Calculated properties

* bare, unpassivated (110) RuAl, surface Ru atom (bonded to 6 Al and 4 Ru, and to N of the adsorbate; 0.2 Å above the adsorbate-free surface's top heavy atom) beside intact adsorbed HNMe2, surface concentration Γ = 1.00 nm⁻²: r2SCAN ΔSCF on r2SCAN+rVV10 geometries (remark: its lab check passed, but had no case like this) Ru 3d5/2 binding energy shift relative to the substrate peak 0.23 eV, Ru 3d5/2 XPS shift due to initial-state effects, measured from the substrate's own peak 0.36 eV, ΔBE_final(Ru 3d5/2) vs. substrate peak -0.13 eV